Calculations on a Zn atom (bonded to 4 O; 3.34 Å from the defect) at interstitial H (charge -1; as a hydroxyl; nearest metals Ga at 2.5 Å, Zn at 2.5 Å, In at 2.6 Å, In at 2.6 Å and Zn at 3.3 Å) in amorphous InGaZnO4 (cooled at 3 K/ps) with DFT-r2SCAN (remark: such values missed their lab check; a learned potential made the glass; it may ionize in a larger cell; metals trap two of the electrons, and in HSE06 such forms are almost never as stable as charge +1) yield a ⁶⁷Zn C_Q of -24.9 MHz and an asymmetry parameter η of the electric field gradient tensor of 0.35.
With r²SCAN with semicore states, we obtain for a Zn atom (bonded to 4 O at 1.95 to 2.01 Å) in amorphous Ga-Zn-O with Ga:Zn = 1:5 (melt-quench model no. 2, without defects) (remark: such values missed their lab check; a learned potential made the glass) a ⁶⁷Zn C_Q of 22.7 MHz.
Calculations on a Zn atom (bonded to 4 O; 2.43 Å from the defect) at an O vacancy holding two H (charge +2; as one H on metal and a hydroxyl; the missing O was bonded to 3 In and 1 Zn; nearest metals Zn at 2.1 Å, In at 2.1 Å, In at 2.2 Å, In at 2.7 Å and Zn at 2.8 Å) in amorphous In-Zn oxide (In:Zn = 1:3) with DFT-r2SCAN (remark: such values missed their lab check; a learned potential made the glass) yield a ⁶⁷Zn C_Q of 31.2 MHz and an asymmetry parameter η of the electric field gradient tensor of 0.65.
With HSE06 on r²SCAN geometries, we obtain for a Zn atom (bonded to 4 O at 1.88 to 1.97 Å) in amorphous In-Ga-Zn oxide (In:Ga:Zn = 2:1:2) (defect-free, quenched sample 2) (remark: such values missed their lab check; a learned potential made the glass) a ⁶⁷Zn C_Q of -16.6 MHz.
Calculations on a Zn atom (bonded to 4 O at 1.89 to 2.24 Å) in amorphous mixed oxide of indium, gallium and zinc in the atomic proportions 10:1:1 (melt-quench model no. 2, without defects) with HSE06 on r²SCAN geometries (remark: such values missed their lab check; a learned potential made the glass) yield a ⁶⁷Zn C_Q of 31.0 MHz.
With DFT-r2SCAN, we obtain for a Zn atom (bonded to 3 O and 2 H; to 4 O without the defect; 1.76 Å from the defect) at an O vacancy holding two H (charge 0; as two H on metals; the missing O was bonded to 4 Zn; nearest metals Zn at 1.9 Å, Zn at 2.0 Å, Zn at 2.1 Å, Zn at 2.1 Å and Zn at 3.7 Å) in amorphous mixed oxide of indium, gallium and zinc in the atomic proportions 1:1:4 (remark: such values missed their lab check; a learned potential made the glass; includes a lasting rearrangement of the glass) a ⁶⁷Zn C_Q of 10.9 MHz and an asymmetry parameter η of the electric field gradient tensor of 0.87.
With DFT-r2SCAN, we obtain for a Zn atom (bonded to 5 O at 1.96 to 2.35 Å) in amorphous mixed oxide of indium, gallium and zinc in the atomic proportions 1:3:6 (melt-quench model no. 2, without defects) (remark: such values missed their lab check; a learned potential made the glass; the sign means little, as η is near 1) a ⁶⁷Zn C_Q of -16.9 MHz and an asymmetry parameter η of the electric field gradient tensor of 0.95.
Calculations on a Zn atom (bonded to 4 O at 1.95 to 2.00 Å) in amorphous In-Zn oxide (In:Zn = 1:1) (defect-free, quenched sample 3) with HSE06 on r²SCAN geometries (remark: such values missed their lab check; a learned potential made the glass) yield a ⁶⁷Zn C_Q of 10.0 MHz.
With DFT-r2SCAN, we obtain for a Zn atom (neighbours O at 1.98, 2.00 and 2.01 Å; H at 1.64 Å; nearest metal Zn at 2.96 Å; 1.64 Å from the defect) at interstitial H (charge -1; as H on metal; nearest metals Zn at 1.6 Å, In at 2.0 Å, In at 2.4 Å, Zn at 2.8 Å and Ga at 3.7 Å) in amorphous In-Ga-Zn oxide (In:Ga:Zn = 2:1:1) (remark: such values missed their lab check; a learned potential made the glass; usually not the lowest form at this charge; includes a lasting rearrangement of the glass) a ⁶⁷Zn C_Q of 12.7 MHz and an asymmetry parameter η of the electric field gradient tensor of 0.28.
Calculations on a Zn atom (bonded to 4 O; 2.38 Å from the defect) at an O vacancy holding two H (charge +2; as one H on metal and a hydroxyl; the missing O was bonded to 1 In and 3 Zn; nearest metals Zn at 1.9 Å, Zn at 2.2 Å, In at 2.3 Å, Zn at 2.8 Å and Zn at 3.1 Å) in amorphous In-Zn oxide (In:Zn = 1:5) with DFT-r2SCAN (remark: such values missed their lab check; a learned potential made the glass) yield a ⁶⁷Zn C_Q of 20.0 MHz and an asymmetry parameter η of the electric field gradient tensor of 0.57.
Calculations on a Zn atom (bonded to 4 O; 1.91 Å from the defect) at an O vacancy (charge +2; the missing O was bonded to 2 In and 2 Zn; nearest metals Zn at 1.9 Å, In at 2.2 Å, In at 2.3 Å, Zn at 2.6 Å and Ga at 3.2 Å) in amorphous In-Ga-Zn oxide (In:Ga:Zn = 5:1:6) with LAK on r²SCAN geometries (remark: such values missed their lab check; a learned potential made the glass) yield a ⁶⁷Zn C_Q of 19.3 MHz.
With HSE06 on r²SCAN geometries, we obtain for a Zn atom (bonded to 4 O; 2.37 Å from the defect) at interstitial H (charge -1; as a hydroxyl; nearest metals Zn at 2.4 Å, Ga at 2.4 Å, Zn at 2.4 Å, Zn at 2.7 Å and Zn at 2.7 Å) in amorphous Ga-Zn-O with Ga:Zn = 1:2 (remark: such values missed their lab check; a learned potential made the glass; metals trap two of the electrons, and in HSE06 such forms are almost never as stable as charge +1) a ⁶⁷Zn C_Q of 33.5 MHz.
Calculations on a Zn atom (bonded to 4 O; 3.13 Å from the defect) at interstitial H (charge +1; as a hydroxyl; nearest metals Zn at 2.4 Å, Zn at 2.5 Å, In at 2.6 Å, In at 2.7 Å and In at 2.9 Å) in amorphous In-Zn-O with In:Zn = 2:1 with HSE06 on r²SCAN geometries (remark: such values missed their lab check; a learned potential made the glass) yield a ⁶⁷Zn C_Q of 17.5 MHz.
With DFT-r2SCAN, we obtain for a Zn atom (bonded to 5 O; to 6 O without the defect; 3.69 Å from the defect) at interstitial H (charge -1; as a hydroxyl; nearest metals In at 2.5 Å, In at 2.6 Å, In at 2.6 Å, In at 2.7 Å and Zn at 3.4 Å) in amorphous mixed oxide of indium, gallium and zinc in the atomic proportions 5:1:3 (remark: such values missed their lab check; a learned potential made the glass; it may ionize in a larger cell; metals trap two of the electrons, and in HSE06 such forms are almost never as stable as charge +1; includes a lasting rearrangement of the glass) a ⁶⁷Zn C_Q of 23.7 MHz and an asymmetry parameter η of the electric field gradient tensor of 0.62.
With LAK on r²SCAN geometries, we obtain for a Zn atom (bonded to 3 O; to 4 O without the defect; 3.14 Å from the defect) at interstitial H (charge -1; as a hydroxyl; nearest metals In at 2.7 Å, In at 2.8 Å, In at 2.9 Å, In at 3.0 Å and Zn at 3.1 Å) in amorphous mixed oxide of indium, gallium and zinc in the atomic proportions 3:1:1 (remark: such values missed their lab check; a learned potential made the glass; metals trap two of the electrons, and in HSE06 such forms are almost never as stable as charge +1; includes a lasting rearrangement of the glass) a ⁶⁷Zn C_Q of 28.3 MHz.
Calculations on a Zn atom (neighbours O at 1.93, 1.95 and 2.04 Å; H at 1.63 Å; nearest metal Zn at 2.88 Å; 1.63 Å from the defect) at an O vacancy holding one H (charge -1; as H on metal; the missing O was bonded to 2 In, 1 Ga and 1 Zn; nearest metals Zn at 1.9 Å, Ga at 2.0 Å, In at 2.1 Å, In at 2.4 Å and Ga at 3.4 Å) in amorphous mixed oxide of indium, gallium and zinc in the atomic proportions 3:1:2 with DFT-r2SCAN (remark: such values missed their lab check; a learned potential made the glass; it may ionize in a larger cell; metals trap two of the electrons, and in HSE06 such forms are almost never as stable as charge +1) yield a ⁶⁷Zn C_Q of 14.9 MHz and an asymmetry parameter η of the electric field gradient tensor of 0.44.
With HSE06 on r²SCAN geometries, we obtain for a Zn atom (bonded to 4 O; 2.60 Å from the defect) at interstitial H (charge +1; as a hydroxyl; nearest metals Zn at 2.3 Å, Zn at 2.6 Å, Zn at 2.6 Å, In at 2.7 Å and In at 2.8 Å) in amorphous mixed oxide of indium, gallium and zinc in the atomic proportions 1:1:2 (remark: such values missed their lab check; a learned potential made the glass) a ⁶⁷Zn C_Q of -26.2 MHz.
With HSE06 on r²SCAN geometries, we obtain for a Zn atom (bonded to 4 O at 1.89 to 2.15 Å) in amorphous mixed oxide of indium, gallium and zinc in the atomic proportions 2:2:1 (melt-quench model no. 5, without defects) (remark: such values missed their lab check; a learned potential made the glass; the sign means little, as η is near 1) a ⁶⁷Zn C_Q of 20.8 MHz.
Calculations on a Zn atom (bonded to 4 O at 1.94 to 2.11 Å) in amorphous mixed oxide of indium, gallium and zinc in the atomic proportions 1:3:2 (melt-quench model no. 2, without defects) with HSE06 on r²SCAN geometries (remark: such values missed their lab check; a learned potential made the glass) yield a ⁶⁷Zn C_Q of 21.9 MHz.
With LAK on r²SCAN geometries, we obtain for a Zn atom (bonded to 4 O at 1.81 to 2.16 Å) in amorphous Ga-Zn-O with Ga:Zn = 2:1 (melt-quench model no. 2, without defects) (remark: such values missed their lab check; a learned potential made the glass) a ⁶⁷Zn C_Q of -41.9 MHz.